Simulation summary

Crystal  Symmetry  Functional  Hole effective mass along [100] [m_e]  mh* along b [m_e]
Ti4O3F9  C2, no. 5  r2SCAN+U  1.5  4.7